{"formula": "InPt₂Pd₄", "sg": "C2/m, monoclinic", "xc": "r2SCAN", "Pd-4d N(EF) per eV per Pd atom": 0.71, "Pt-5d N(EF) per eV per Pt atom": 1.14, "In-5s N(EF) per eV per In atom": 0.077, "In-5p N(EF) per eV per In atom": 0.15}
{"formula": "Zr2Ti3Ga4", "sg": "P21/c", "xc": "r2SCAN", "ΔHf [eV/atom]": -0.6}
{"formula": "GaHgNa₂F₈", "sg": "Cmmm, orthorhombic", "xc": "HSE06", "computed smallest direct band-gap energy Eg,dir [eV]": 1.90, "computed Eg (with SOC) [eV]": 1.86}
{"formula": "AuNa₆Br₈", "sg": "I4/mmm, tetragonal", "xc": "r2SCAN+rVV10 shifted to the HSE06 gap", "computed E_onset − Eg [eV]": 0.03, "photon energy at which the direct absorption coefficient reaches 10 μm⁻¹ [eV]": 2.63, "α_dir(589 nm) [per μm]": 5.5, "η_max of an ideal 0.5 μm thick solar cell (direct transitions only) [%]": 17.7}
{"formula": "Ba2CuZn", "sg": "P63/mmc", "xc": "r2SCAN+rVV10", "EFG tensor eigenvalue Vzz for Ba [×10²¹ V/m²]": -1.83, "EFG asymmetry parameter η at the Ba site": 0.00, "magnitude of the Ba quadrupole coupling constant [MHz]": 10.5, "highest Ba NQR frequency [MHz]": 5.23, "EFG tensor eigenvalue Vzz for Cu [×10²¹ V/m²]": 4.92, "EFG asymmetry parameter η at the Cu site": 0.00}
{"formula": "WNiLi₄O₆", "sg": "C2, monoclinic", "xc": "r2SCAN+U", "⟨q_Bader⟩(Li) [e]": 0.90, "⟨q_Bader⟩(Ni) [e]": 1.29, "⟨q_Bader⟩(W) [e]": 3.18, "⟨q_Bader⟩(O) [e]": -1.35}
{"formula": "MnBe₂SrF₈", "sg": "C2/m, monoclinic", "xc": "r2SCAN+U", "μ0M [T]": 0.37}
{"formula": "YbAl2Ge2", "sg": "P-3m1", "xc": "r2SCAN", "DOS at EF [per eV per atom]": 0.36}
{"formula": "PaPS", "sg": "I4/mmm, tetragonal", "xc": "r2SCAN", "D(EF) with spin-orbit interaction [per eV per atom]": 1.14}
{"formula": "Ir₄CoY₂Si₃", "sg": "P4̄m2, tetragonal", "xc": "r2SCAN", "normalized volume derivative of the magnetic moment, (V/M)(dM/dV)": 0.69, "bulk modulus under hydrostatic loading [GPa]": 191}
{"formula": "Al₂GaZr₂", "sg": "Fdd2, orthorhombic", "xc": "r2SCAN", "resistivity × MFP, worst axis [×10⁻¹⁶ Ω m²]": 30.5}
{"formula": "Al₃DyC₃", "sg": "P6₃/mmc, hexagonal", "xc": "r2SCAN", "electron density-of-states effective mass [m0]": 0.81, "effective density of states in the conduction band at 300 K [cm⁻³]": 1.8e+19, "energy offset of the second conduction band from the first [eV]": 0.17, "hole effective mass [m0]": 0.35, "valence band DOS mass [m0]": 0.51, "VB effective density of states at 300 K [cm⁻³]": 9.1e+18}
{"formula": "CrP₄O₁₁", "sg": "P2₁/c, monoclinic", "xc": "r2SCAN+U", "ΔHf [eV/atom]": -2.3}
{"formula": "RuFeCaGe₂", "sg": "I4̄m2, tetragonal", "xc": "r2SCAN", "ΔHf [eV/atom]": -0.4}
{"formula": "BaLa2Cu6", "sg": "P6/mmm", "xc": "r2SCAN", "ΔHf [eV/atom]": -0.1}
{"formula": "Ce3NiPt2Pb2Sn", "sg": "Amm2", "xc": "r2SCAN", "electron occupation of the 5d subshell per cerium atom": 2.2, "centroid of the occupied Ce 5d PDOS (EF = 0) [eV]": -2.75, "electron occupation of the 4f subshell per cerium atom": 1.2, "centroid of the occupied Ce 4f PDOS (EF = 0) [eV]": -0.38, "electron occupation of the 3d subshell per nickel atom": 8.9, "centroid of the occupied Ni 3d PDOS (EF = 0) [eV]": -1.88}
{"formula": "InSc₄GeC₂", "sg": "P6̄m2, hexagonal", "xc": "r2SCAN", "color coordinate L*": 77, "CIE 1976 a* coordinate": 1, "b* (CIELAB color)": 11, "CIELAB chroma": 11}
{"formula": "In₂KCs₃Cl₆", "sg": "C2/m, monoclinic", "xc": "r2SCAN+rVV10", "mean atomic volume [Å³/atom]": 36}
{"formula": "AlNa₃Te₃", "sg": "P2₁/c, monoclinic", "xc": "r2SCAN+rVV10", "⟨q_Bader⟩(Na) [e]": 0.85, "⟨q_Bader⟩(Al) [e]": 2.00, "⟨q_Bader⟩(Te) [e]": -1.52}
{"formula": "AcTl₂KBr₆", "sg": "P2₁/c, monoclinic", "xc": "r2SCAN+rVV10", "average Bader volume of K [Å³]": 21.5, "average Bader volume of Tl [Å³]": 33.2, "average Bader volume of Ac [Å³]": 25.3, "average Bader volume of Br [Å³]": 42.6}
{"formula": "OsRb₃Cs₂O₆", "sg": "C2/m, monoclinic", "xc": "r2SCAN", "electron density-of-states effective mass [m0]": 2.9, "effective density of states in the conduction band at 300 K [cm⁻³]": 1.2e+20, "energy separation to the next conduction band of the same spin [eV]": 0.07, "spin splitting between the conduction band edges [eV]": 0.22, "hole effective mass [m0]": 9.7, "valence band DOS mass [m0]": 11}
{"formula": "C₈H₁₀N₈O₂", "sg": "P2₁/c, monoclinic", "xc": "r2SCAN+rVV10", "hole effective mass along a [m0]": 2.3, "mh* (∥ b) [m0]": 5.8, "effective hole mass along the crystallographic c axis [m0]": 6.3}
{"formula": "ZnCsI₃", "sg": "Cmc2₁, orthorhombic", "xc": "r2SCAN+rVV10", "computed band-gap energy [eV]": 3.5}
{"formula": "Ca2MgIr4Sn3", "sg": "P-4m2", "case": "193Ir Mössbauer spectrum", "xc": "r2SCAN", "⟨δ⟩ relative to Ir metal [mm/s]": -0.04}